Relaxed structures from a DFT study of N on O's site in amorphous Ga-Zn oxide (Ga:Zn = 2:1)

They can include metastable forms and reference structures, such as a clean host or a free molecule. Learned potentials proposed many of the starting structures, and made any amorphous part.

A periodic cell (Ga48NO95Zn24, charge +1), relaxed in r2SCAN:
168
Lattice="12.9388 0 0 0 12.9388 0 0 0 12.9388" pbc="T T T"
Zn 0.53 2.941 0.041
O 1.331 8.763 0.108
O 10.056 12.38 0.146
O 3.849 5.374 0.174
O 7.539 1.223 0.275
Ga 5.448 4.44 0.278
O 4.339 8.275 0.3
O 9.024 4.723 0.422
Zn 3.761 12.673 0.502
O 6.953 9.31 0.893
Ga 5.182 9.799 0.883
Ga 9.144 0.789 1.013
O 6.18 5.883 1.148
O 11.805 10.078 1.057
Ga 10.141 6.022 1.206
Ga 1.023 7.333 1.21
O 5.238 2.945 1.299
O 10.415 2.071 1.385
Ga 4.445 6.802 1.401
O 1.926 12.428 1.389
Ga 6.231 1.446 1.559
O 9.771 7.772 1.633
Ga 10.68 11.502 1.67
O 5.023 0.131 1.843
O 0.514 2.513 1.895
Ga 11.963 1.451 2.174
O 2.593 7.058 2.153
Zn 8.272 8.861 2.201
O 12.177 12.535 2.182
O 12.533 7.449 2.311
Ga 11.227 8.779 2.304
O 10.89 5.009 2.485
O 9.741 10.221 2.632
O 4.814 9.971 2.65
O 9.263 12.872 2.666
O 2.9 4.169 2.837
Ga 0.916 11.901 2.855
Zn 6.642 5.533 3.016
Zn 4.452 3.23 3.162
Ga 1.195 3.551 3.226
O 4.968 6.718 3.242
O 1.209 10.067 3.231
O 7.106 1.437 3.257
Ga 2.546 5.867 3.549
Zn 3.113 10.004 3.45
O 8.324 6.148 3.681
Zn 4.686 12.81 3.745
O 0.809 5.235 3.788
Ga 7.832 12.732 3.849
Ga 9.697 4.917 3.858
O 11.724 1.743 4.002
O 5.96 4.061 4.042
O 7.56 9.054 4.028
Zn 9.837 1.662 4.075
Zn 12.325 6.468 4.083
Ga 5.965 9.954 4.124
O 11.492 9.126 4.179
O 3.248 11.726 4.331
O 6.385 11.745 4.291
O 9.054 3.324 4.508
O 4.686 1.691 4.583
Zn 9.77 9.966 4.553
O 0.781 12.643 4.558
Ga 6.473 2.477 4.719
Ga 0.319 9.283 4.709
O 1.342 2.703 4.861
Ga 4.776 7.18 4.99
O 10.841 5.746 5.103
Zn 7.826 7.415 5.051
Ga 0.156 1.29 5.153
O 4.652 9.05 5.17
O 8.858 0.442 5.251
O 3.164 6.293 5.257
O 0.676 7.578 5.311
Ga 2.151 11.781 5.816
O 6.219 6.81 6.033
O 0.894 10.396 6.071
Zn 3.719 1.646 6.247
O 9.185 10.716 6.161
Zn 8.766 3.311 6.426
O 9.235 7.953 6.443
O 7.042 2.35 6.452
Ga 1.165 3.542 6.542
Ga 9.893 6.226 6.538
Ga 1.85 6.681 6.541
O 2.079 0.518 6.741
O 8.369 5.17 6.725
O 12.72 2.164 6.823
Ga 9.181 12.446 6.756
O 2.928 3.252 7.018
O 0.579 5.25 6.995
Zn 4.116 9.286 7.096
O 3.489 11.082 7.092
Ga 6.752 5.742 7.436
Ga 9.2 9.45 7.516
O 10.845 12.803 7.514
O 2.414 8.175 7.579
O 4.913 0.86 7.713
Zn 0.888 9.345 7.663
Ga 6.691 1.319 7.92
Ga 11.265 1.667 7.903
O 9.724 2.595 7.924
O 7.73 12.683 7.911
O 10.658 5.696 8.121
O 2.959 5.763 8.142
O 5.66 4.501 8.232
Ga 4.151 12.235 8.334
Ga 3.801 4.169 8.359
Ga 12.471 5.983 8.403
O 12.73 7.789 8.4
Ga 1.605 0.809 8.498
O 4.87 8.146 8.477
O 7.716 9.793 8.53
O 10.643 10.051 8.502
O 7.584 6.704 8.813
Ga 11.636 11.681 8.887
Ga 3.345 7.313 9.059
O 0.161 10.476 9.086
O 12.876 0.352 9.222
Zn 6.609 8.31 9.225
Ga 7.27 11.422 9.236
O 1.726 2.391 9.386
Ga 9.282 6.203 9.351
O 2.699 12.583 9.426
Ga 11.703 8.864 9.482
O 5.406 11.452 9.456
N 12.028 1.554 9.635
O 7.209 2.06 9.601
Zn 9.113 2.934 9.713
O 10.22 7.662 9.914
O 4.138 3.308 10.038
Zn 6.068 3.634 9.98
O 12.841 5.19 10.013
Zn 0.085 3.224 10.16
Zn 1.749 11.015 10.155
O 9.003 4.734 10.416
O 3.169 9.7 10.459
O 10.893 12.082 10.523
O 2.864 6.835 10.784
O 7.854 12.061 10.821
Ga 2.841 2.294 10.879
O 6.225 9.186 10.946
Ga 4.817 10.395 10.886
Zn 7.814 0.976 11.236
Ga 11.244 0.793 11.262
O 11.856 8.989 11.321
O 9.685 1.889 11.382
Zn 9.48 11.267 11.531
O 6.498 4.326 11.713
Ga 10.193 8.024 11.75
O 1.873 3.651 11.75
Ga 12.362 5.555 11.786
O 8.279 7.114 11.846
O 0.792 11.355 11.829
Ga 8.03 5.311 11.948
Ga 2.482 5.41 11.915
Zn 2.885 8.459 11.937
O 2.723 0.894 12.106
O 11.961 3.779 12.072
O 9.17 9.508 12.087
Ga 7.486 8.749 12.183
O 12.645 1.098 12.507
O 11.044 6.558 12.538
Ga 12.91 9.88 12.54
O 4.659 11.094 12.607
Ga 1.149 12.913 12.706
Zn 10.221 3.312 12.801
O 0.922 5.974 12.812

A periodic cell (Ga48NO95Zn24, charge +1), relaxed in HSE06:
168
Lattice="12.9388 0 0 0 12.9388 0 0 0 12.9388" pbc="T T T"
Zn 0.524 2.94 0.044
O 1.318 8.737 0.097
O 3.854 5.371 0.159
O 10.033 12.347 0.177
O 7.549 1.212 0.29
Ga 5.458 4.453 0.276
O 4.342 8.276 0.309
O 9.028 4.731 0.391
Zn 3.765 12.676 0.5
O 6.963 9.309 0.881
Ga 5.196 9.792 0.884
Ga 9.146 0.766 1.032
O 11.813 10.062 1.06
O 6.16 5.889 1.17
Ga 10.132 6.027 1.194
Ga 1.015 7.313 1.206
O 5.265 2.955 1.292
O 10.422 2.045 1.372
Ga 4.433 6.795 1.395
O 1.923 12.439 1.386
Ga 6.242 1.452 1.565
O 9.776 7.77 1.651
Ga 10.705 11.485 1.669
O 5.015 0.16 1.844
O 0.497 2.527 1.905
O 2.585 7.037 2.131
Ga 11.96 1.45 2.186
Zn 8.283 8.884 2.2
O 12.183 12.535 2.182
O 12.537 7.443 2.314
Ga 11.236 8.768 2.307
O 10.861 4.994 2.459
O 4.823 9.964 2.648
O 9.756 10.231 2.645
O 9.252 12.89 2.697
O 2.902 4.154 2.841
Ga 0.924 11.914 2.858
Zn 6.624 5.518 3.032
Zn 4.454 3.213 3.148
Ga 1.193 3.568 3.225
O 1.217 10.084 3.234
O 7.087 1.437 3.276
O 4.896 6.663 3.257
Zn 3.121 10.021 3.445
Ga 2.593 5.861 3.54
O 8.308 6.131 3.693
Zn 4.69 12.812 3.745
O 0.839 5.256 3.777
Ga 9.699 4.923 3.851
Ga 7.821 12.742 3.868
O 11.713 1.719 4.007
O 7.544 9.047 4.016
Zn 9.823 1.653 4.074
O 5.947 4.043 4.051
Zn 12.357 6.48 4.107
Ga 5.963 9.952 4.125
O 11.516 9.136 4.172
O 3.249 11.73 4.336
O 6.384 11.738 4.288
O 9.088 3.331 4.517
O 4.672 1.685 4.598
Zn 9.818 9.987 4.564
O 0.793 12.661 4.555
Ga 6.442 2.466 4.738
Ga 0.334 9.297 4.706
O 1.318 2.723 4.861
Ga 4.771 7.174 4.999
Zn 7.823 7.421 5.048
Ga 0.153 1.299 5.147
O 10.837 5.772 5.083
O 4.662 9.039 5.171
O 8.844 0.442 5.27
O 3.154 6.304 5.266
O 0.675 7.601 5.333
Ga 2.158 11.788 5.819
O 6.216 6.798 6.027
O 0.901 10.407 6.069
O 9.201 10.722 6.164
Zn 3.714 1.645 6.269
Zn 8.758 3.316 6.423
O 9.234 7.958 6.444
O 7.033 2.349 6.46
Ga 1.16 3.544 6.544
Ga 9.893 6.234 6.523
Ga 1.848 6.685 6.545
O 8.375 5.178 6.734
O 2.079 0.515 6.751
O 12.717 2.166 6.816
Ga 9.177 12.446 6.766
O 2.917 3.254 7.027
O 0.582 5.254 7.002
Zn 4.106 9.285 7.095
O 3.501 11.09 7.089
Ga 6.755 5.745 7.434
Ga 9.198 9.454 7.515
O 10.836 12.802 7.526
O 2.407 8.17 7.59
O 4.917 0.854 7.725
Zn 0.875 9.341 7.653
Ga 6.691 1.317 7.926
Ga 11.264 1.667 7.893
O 9.732 2.598 7.917
O 7.727 12.684 7.916
O 10.659 5.715 8.102
O 2.962 5.762 8.144
O 5.659 4.511 8.232
Ga 4.152 12.231 8.34
Ga 3.804 4.173 8.356
Ga 12.466 5.988 8.401
O 12.725 7.79 8.406
Ga 1.607 0.801 8.505
O 4.858 8.149 8.482
O 7.713 9.803 8.52
O 10.637 10.05 8.508
O 7.583 6.714 8.803
Ga 11.63 11.68 8.895
Ga 3.344 7.305 9.059
O 0.153 10.477 9.082
O 12.868 0.366 9.207
Zn 6.601 8.32 9.217
Ga 7.266 11.423 9.236
Ga 9.281 6.208 9.327
O 1.728 2.376 9.395
O 2.695 12.57 9.42
Ga 11.7 8.866 9.48
O 5.407 11.454 9.465
N 12.044 1.543 9.61
O 7.205 2.06 9.604
Zn 9.11 2.93 9.704
O 10.225 7.654 9.906
O 4.133 3.303 10.028
Zn 6.059 3.632 9.982
O 12.819 5.187 10.007
Zn 0.093 3.222 10.157
Zn 1.744 11.008 10.162
O 8.992 4.74 10.384
O 3.177 9.713 10.483
O 10.903 12.092 10.532
O 2.862 6.828 10.782
O 7.861 12.062 10.81
Ga 2.841 2.297 10.882
O 6.23 9.19 10.947
Ga 4.825 10.4 10.897
Ga 11.257 0.813 11.236
Zn 7.82 0.972 11.243
O 11.852 8.991 11.315
O 9.691 1.885 11.371
Zn 9.483 11.272 11.536
O 6.495 4.351 11.707
Ga 10.192 8.018 11.733
O 1.875 3.65 11.751
Ga 12.355 5.547 11.781
O 8.281 7.116 11.844
O 0.797 11.342 11.843
Ga 8.041 5.314 11.918
Ga 2.479 5.408 11.915
Zn 2.889 8.454 11.941
O 2.725 0.891 12.097
O 11.959 3.775 12.068
O 9.173 9.5 12.066
Ga 7.493 8.75 12.175
O 12.657 1.094 12.482
O 11.045 6.561 12.532
Ga 12.91 9.864 12.538
O 4.678 11.093 12.617
Ga 1.152 12.909 12.699
Zn 10.222 3.302 12.81
O 0.915 5.964 12.802
